Simulation summary

an N vacancy with added Cl near the interface of Si2N2O on Si(001), 0.2 Å into the Si from interface 1 | HSE06 (remark: one site in one model; the defect moves or rebonds away from this site; not checked against measurements) | binding energy E_b referenced to an isolated Cl atom, positive for a bound state, with the defect charge unchanged at +1: 1.98 eV | chlorine binding energy referenced to the free atom for a Fermi level at the silicon valence band edge (positive when bound): 2.24 eV | binding energy relative to an isolated Cl atom with the Fermi level at Si midgap (positive = bound): 1.98 eV
a single Ir adatom on Ag(111) under 3% of biaxial tension | r²SCAN+rVV10 (remark: functionals disagree on its spin) | shortest adatom–Ag bond length at the saddle point of the hop with the lowest activation energy: 2.58 Å | elevation above the unadsorbed surface's outermost atom at the activated state of the easiest hop: 1.79 Å | q_Bader(TS), lowest-barrier hop: -0.27 e | absolute Hirshfeld spin moment of the adatom at the saddle point of the easiest hop: 1.62 μ_B
interstitial F at the coincidence interface of C54 TiSi2(001) with Si-terminated 3C-SiC(111), solute density one per 0.59 nm², 3:7 coincidence cell, 10.7° rotation, SiC strained by 1.6% and 1%, cell setting with a shortest and c longest | r2SCAN (remark: this method missed its lab check; an idealized interface, with no sites tried inside the SiC; may depend strongly on the coverage) | ΔW_sep per solute atom (Rice-Wang), solute on the TiSi2 fracture surface, negative for embrittlement: -2.56 eV | change in work of separation per unit area, solute on the TiSi2 fracture surface: -0.70 J/m²
gaseous SO2, name: sulfur dioxide | G0W0@ωB97X-D3(BJ)//ωB97X-D3(BJ) | ionization energy of occupied level 1, counted from the highest, degenerate levels grouped: 12.5 eV | ionization energy of occupied level 2, counted from the highest, degenerate levels grouped: 13.3 eV | ionization energy of occupied level 3, counted from the highest, degenerate levels grouped: 13.6 eV | ionization energy of occupied level 4, counted from the highest, degenerate levels grouped: 16.9 eV | ionization energy of occupied level 5, counted from the highest, degenerate levels grouped: 17.0 eV | ionization energy of occupied level 6, counted from the highest, degenerate levels grouped: 17.0 eV
reaction AlH(CH3)2* → AlH(CH3)* + CH3* on Al/Rh-terminated RhAl(110) precovered with 11.9 F per nm², supercell area of 1.01 nm² | r²SCAN+rVV10//rev-vdW-DF2 (remark: the same calculation in rev-vdW-DF2 missed its lab check on clean surfaces' barriers; the surface itself rearranges; an adsorbed state may be short-lived; it may split as it lands; the layer has a lower arrangement that the search missed; may include a further rebuilding of the surface) | reaction barrier measured from the adsorbed reactant: 0.24 eV
4H-CSi, complex of a P-for-C substitution and a P-for-Si substitution, 4H polytype, charge 0, Cs symmetry, local vibrational mode: the highest of 3, mostly of atoms other than the defect's P, in a phonon gap | HSE06 at r²SCAN's lattice (remark: its lab check passed, but had no case like this) | harmonic vibrational frequency: 725 cm⁻¹
O-doped 2H-WSe2 (P63/mmc, 6.25% of Se sites substituted, 2.0×10²¹ cm⁻³), layered bulk crystal, periodic neutral dopants, pristine r2SCAN+rVV10 cell, no SOC | TASK on r²SCAN+rVV10 geometries (remark: not checked against measurements) | impurity potential seen by electrons 0.03 eV from E_C at a crystal momentum transfer of 1.10 Å⁻¹ (rms matrix element × V_cell): 30 eV Å³
interstitial hydrogen in amorphous indium titanium oxide (In:Ti = 5:1), E_F = E_CBM, μ = ½E(H2) | HISS (remark: a learned potential made the glass; the activation energy is too high, to judge by measurements on In-Ga-Zn oxides) | SD over samples of E_f,min + E_m,LR, q = +1: 0.09 eV